r2SCAN+rVV10 gives the reaction O-H* + AlCl3 → O-AlCl2* + HCl (first ligand exchange) on Si(100)-2×1 slab with one OH on every dimer atom on one side of the row and one H on every dimer atom on the other (computational cell spanning 1.18 nm^2) a ΔE_ZPE for the forward barrier from the adsorbed state of -0.08 eV, a ΔZPE (separated reactants → transition state) of -0.02 eV, a zero-point correction to the adsorption energy of the unreacted molecule of 0.06 eV and a ΔZPVE from isolated reactants to isolated products of -0.07 eV.